Computed values

We ran DFT-PBEsol on LuSiB in P-6m2 and found that its bulk modulus is 144 GPa.

We ran DFT (r2SCAN) on the (100) NiIrSi surface in Pnma, No. 62 (nonmagnetic calculation) and found that its surface energy is 1.8 J/m2.

We ran derived from HSE06, and from the study of self-trapping (r2SCAN, with the carrier's self-interaction removed), with any spin-orbit correction on Sr6Y2Al4O15 in C2, No. 5 and found that its calculated band gap, with any spin-orbit shift, less the depth of the self-trapped hole's level is 3.32 eV.

We ran DFT (r2SCAN) on the (010) surface of Ba8La15TiO32 in C2/m (remark: may be polar) and found that its surface energy is 0.8 J/m2.

When La3Ga5O12 in Ia-3d, No. 230 is calculated with DFT (r2SCAN), the net moment is 0.0 μB/atom.

We ran a learned potential (on structures that it relaxed and DFT didn't) on wurtzite-derived Zn3WN4 (ion: Cu, by: interstitial, directions: 1) and found that its migration barrier for interstitial Cu along the easiest path, by a learned potential is 0.693 eV.

We ran DFT (r2SCAN) on η-carbide Ti3NiAl2C and found that its energy of formation is -0.8 eV/atom.

We ran DFT (r2SCAN) on CaLa2S4 in I-42d, No. 122 and found that its volume is 24 Å³/atom.